Calculated properties

formula; space group; observed; method; calculated E_gap [eV]
Ga8O5(BO4)(BO3)3; Cm; Ga8O5(BO4)(BO3)3 (C2/m): band gap = 4.46 eV (powder, sol-gel synthesis); HSE; 4.9
CaRu2; Fd-3m; -; r²SCAN; 0.0
NbFe2Rh3; P4mm; -; r²SCAN; 0.0
CuIn4O3(OH)9; P1; -; HSE; 2.6
MgTiWO6; P3; -; HSE; 4.2
Ba2CeZrO6; R-3; -; r²SCAN; 2.6
Li3BiO4; P42/mnm; -; HSE; 2.7
Ca4TiO5; R-3m; -; r2SCAN+U; 1.1
NiGa3O3; P-3m1; -; r²SCAN; 0.0
Ag2CdI4; I-42m; -; HSE; 2.8
MgAuSb; F-43m; -; r2SCAN+rVV10; 0.0
Cr2ReO5; C2/c; -; r2SCANh; 2.3
MnGeO4; P4_2/m; -; HSE; 2.3
Y2VTe5; C2/m; -; r2SCAN+rVV10; 0.3
CdZn2S3; Cc; -; r²SCAN; 2.2
Y3O3TeCl; P4/nmm; -; HSE; 1.7
Hf2V5Ni3; P-3m1; -; r²SCAN; 0.0
Cs3Au3Bi2; C2/m; -; r²SCAN; 1.0
Li2TaMoCo4; P4/mmm; -; GGA-PBEsol; 0.0
SrCoMnN2; Cmcm; -; r²SCAN; 0.0
LaYH4; R-3m; -; HSE; 0.0
AlPO4; Imma; AlPO4 (phase not stated): optical gap = 8.1 eV; HSE; 7.2
BaPbCr2O5; P4/mmm; -; r2SCAN+U; 0.0
LiSc2O2N; P-3m1; -; HSE; 3.2